{"compound": "antifluorite Li6CoO4", "system": "cadmium dopant on a lithium site (CdLi) (site 2 of 2), 1 in 24", "method": "PBEsol+DMFT", "max. long-lived d moment (PM state) [Bohr magnetons]": 2.854, "max. instantaneous d moment [Bohr magnetons]": 2.881}
{"compound": "MnCuZn6", "space_group": "P4/mmm", "system": "neutral missing copper atom (VCu), 32-atom cell", "method": "PBEsol+DMFT", "max. long-lived d moment (PM state) [Bohr magnetons]": 2.872, "max. instantaneous d moment [Bohr magnetons]": 3.104}
{"compound": "MnCoPtZn", "space_group": "F-43m", "system": "neutral missing zinc atom (VZn), 32-atom cell", "method": "PBEsol+DMFT", "max. long-lived d moment (PM state) [Bohr magnetons]": 3.805, "max. instantaneous d moment [Bohr magnetons]": 3.918}
{"compound": "full-Heusler Co2FeAl", "system": "tin dopant on an aluminum site (SnAl), 1 in 8", "method": "PBEsol+DMFT", "max. long-lived d moment (PM state) [Bohr magnetons]": 2.584, "max. instantaneous d moment [Bohr magnetons]": 2.787}
{"compound": "FeGaGe", "space_group": "Fddd", "method": "PBEsol+DMFT", "max. long-lived d moment (PM state) [Bohr magnetons]": 0.829, "max. instantaneous d moment [Bohr magnetons]": 1.839}
{"compound": "Ti3MnFe2", "space_group": "P4/mmm", "method": "PBEsol+DMFT", "max. long-lived d moment (PM state) [Bohr magnetons]": 0.388, "max. instantaneous d moment [Bohr magnetons]": 1.884}
{"compound": "chalcopyrite cadmium germanium arsenide", "system": "palladium dopant on a germanium site (PdGe), 1 in 8", "method": "PBEsol+DMFT", "max. long-lived d moment (PM state) [Bohr magnetons]": 0.058, "max. instantaneous d moment [Bohr magnetons]": 0.722}
{"compound": "MnIrPtGa", "space_group": "I-4m2", "system": "Au substituting for Ir, 1 in 8", "method": "PBEsol+DMFT", "max. long-lived d moment (PM state) [Bohr magnetons]": 3.712, "max. instantaneous d moment [Bohr magnetons]": 3.848}